titanium at the symmetric [-111] tilt boundary Σ7 (321) of bcc molybdenum, solute in place of Mo, solute density per area 1.08 nm⁻²; r2SCAN (remark: the solute's site lies off the boundary plane); shortest Ti–Mo interatomic distance: 2.73 Å; Bader charge on the titanium solute: 1.22 e; dilation normal to the GB plane relative to the clean GB: 0.00 Å